Simulation summary

[unimolecular rate theory on CCSD(T)//PBE0-D3(BJ)] gaseous O2, 10 Pa in N2 diluent (100 Pa) (remark: the same calculation in ωB97M-V missed its lab check on main-group rates; the program warned about an electronic state): log10 of an upper bound on the total one-step unimolecular decomposition rate in s⁻¹ at 100 °C = -59.9, log10 of an upper bound on the total one-step unimolecular decomposition rate in s⁻¹ at 200 °C = -45.8, log10 of an upper bound on the total one-step unimolecular decomposition rate in s⁻¹ at 300 °C = -36.7, log10 of an upper bound on the total one-step unimolecular decomposition rate in s⁻¹ at 400 °C = -30.2
[unimolecular rate theory on ωB97M-V//PBE0-D3(BJ)] gaseous cyclo[C(CHCHO)CHCHCHCH], 10 Pa in 100 Pa of N2 (remark: this method missed its lab check on main-group rates; faster routes may be missing): log10 of an upper bound on the total one-step unimolecular decomposition rate in s⁻¹ at 100 °C = -25.5, log10 of an upper bound on the total one-step unimolecular decomposition rate in s⁻¹ at 200 °C = -16.5, log10 of an upper bound on the total one-step unimolecular decomposition rate in s⁻¹ at 300 °C = -10.7, log10 of an upper bound on the total one-step unimolecular decomposition rate in s⁻¹ at 400 °C = -6.5, lower bound on decomposition temperature T_dec, defined by a total one-step unimolecular rate of 0.01 s⁻¹ = 560 °C
[unimolecular rate theory on CCSD(T)//PBE0-D3(BJ)] gaseous RuCl3, 10 Pa in N2 diluent (100 Pa) (remark: the same calculation in ωB97M-V missed its lab check on main-group rates; the program warned about an electronic state; spin-orbit coupling is treated only roughly): log10 of an upper bound on the total one-step unimolecular decomposition rate in s⁻¹ at 100 °C = -18.3, log10 of an upper bound on the total one-step unimolecular decomposition rate in s⁻¹ at 200 °C = -12.0, log10 of an upper bound on the total one-step unimolecular decomposition rate in s⁻¹ at 300 °C = -8.0, log10 of an upper bound on the total one-step unimolecular decomposition rate in s⁻¹ at 400 °C = -5.2, lower bound on decomposition temperature T_dec, defined by a total one-step unimolecular rate of 0.01 s⁻¹ = 575 °C
[unimolecular rate theory on ωB97M(2)//PBE0-D3(BJ)] gaseous Al(acac)Cl2, 10 Pa in 100 Pa of N2, acac: acetylacetonate (remark: the same calculation in ωB97M-V missed its lab check on main-group rates; faster routes may be missing): log10 of an upper bound on the total one-step unimolecular decomposition rate in s⁻¹ at 100 °C = -28.2
[unimolecular rate theory on ωB97M-V//PBE0-D3(BJ)] gaseous Sc(Me-amd)3, 10 Pa in 100 Pa of N2, Me-amd: N,N'-dimethylacetamidinate (remark: this method missed its lab check on main-group rates): log10 of an upper bound on the total one-step unimolecular decomposition rate in s⁻¹ at 100 °C = -20.1, log10 of an upper bound on the total one-step unimolecular decomposition rate in s⁻¹ at 200 °C = -11.9, log10 of an upper bound on the total one-step unimolecular decomposition rate in s⁻¹ at 300 °C = -6.6, log10 of an upper bound on the total one-step unimolecular decomposition rate in s⁻¹ at 400 °C = -2.8